## Sb3BO6 in P2_1
HSE06 hybrid DFT results
total magnetic moment per atom: 0.00 μ_B/atom